gas-phase reaction YCp2(SH) → YCp2 + SH
functional: PBE0-D3(BJ)
Y-L bond length in the reactant (L = leaving ligand, bound through S): 2.593 Å
total Wiberg-Mayer bond order to the dissociating ligand: 0.92
relaxed force constant (1/compliance constant) of the scissile bond: 136 N/m
atoms-in-molecules (AIM) charge on the leaving ligand in the reactant: -0.71 e
unrelaxed electronic dissociation energy: 419 kJ/mol